DFT (r2SCAN) predicts that Zr2RuIr3Si4 in #115 has a CIELAB lightness L* of 75, a color coordinate a* of -6, a yellowness (b*) of 2 and a CIE 1976 a,b chroma of 6.